DFT results

rVV10 run on Cu2CrSe4 (I-42m), sheet, 1 layer finished: cleavage energy = 0.45 J/m2
DFT-PBEsol run on (10-11)-oriented Sn2Ni3 surface (R-3m, no. 166), slab thickness = 4.4 Å finished: work function = 4.53 eV
r²SCAN+D3(BJ) run on Ti2Hf2Se5Te3 (Pm, no. 6), 2D form, 3L finished: density of states within about 0.2 eV of the Fermi level = 0.256 states/eV per atom
BLYP run on PtAl4Ge (P4/mmm), (101) surface, 3.4 Å film (remark: doubtful) finished: work function = 3.49 eV
DFT-PBEsol run on Co2Rh (Fd-3m, no. 227) finished: density of states within about 0.4 eV of the Fermi level = 1.186 states/eV per atom, spin polarisation near the Fermi level = -66.33 %, largest spin moment on one atom = 1.904 μB
r²SCAN-L run on Au3V (I4/mmm, no. 139), neutral Au-on-vanadium antisite, 32-site supercell, μ_Au at the Au-rich limit (remark: doubtful: it includes the strain energy of another functional's geometry) finished: defect formation energy = 0.18 eV
DFT-PBEsol run on (11-20)-oriented FeBaO6I surface (P312, no. 149), slab thickness = 5.2 Å (remark: not the ground state; doubtful) finished: surface energy = 0.20 J/m2
optB88-vdW run on Ni2NbZrGe4 (P4mm, no. 99) finished: density of states within about 0.4 eV of the Fermi level = 0.629 states/eV per atom, spin polarisation near the Fermi level = -0.73 %, largest spin moment on one atom = 0.034 μB
DFT-r2SCAN run on Mg4Ra4Sb3PH4 (P3m1, no. 156) finished: volume = 26.3 Å³/atom
HLE17 run on orthorhombic BeSiN2 (Pna21), (010) surface, 8.6 Å film finished: electron affinity = 3.63 eV
DFT-r2SCAN run on CaGa2Al (Pnma), neutral Ga interstitial, 32-atom cell finished: density of states within about 0.4 eV of the Fermi level = 0.232 states/eV per atom
HSEsol run on InTi2 (I4/mmm, no. 139), Zn-on-In substitution, 1 out of 9 finished: density of states within about 0.4 eV of the Fermi level = 0.568 states/eV per atom
PET-MAD-S 1.6 (machine-learned potential) run on Zn5Ag2Rh (I4/mmm, no. 139) finished: shear modulus (Hill average) = 33.36 GPa, Young's modulus (Hill average) = 90.44 GPa, elastic constant C11 = 131.4 GPa, elastic constant C12 = 87.98 GPa, elastic constant C13 = 96.72 GPa, elastic constant C33 = 114.4 GPa
DFT-HSE06 run on Cr5B2P (Fmmm, no. 69), Mo-on-Cr substitution (9-fold site), 1 out of 20 finished: density of states within about 0.4 eV of the Fermi level = 0.579 states/eV per atom
DFT-HSE06 run on (0 0 1)-oriented Sn6Au2Mn surface (Immm, no. 71), slab thickness = 7.1 Å finished: net moment = 0.37 μB/atom
MACE-MPA-0+D3(BJ) (machine-learned potential) run on (0 0 1)-oriented InAuTe2 surface (I-42m, no. 121), slab thickness = 13.8 Å finished: surface energy = 0.26 J/m2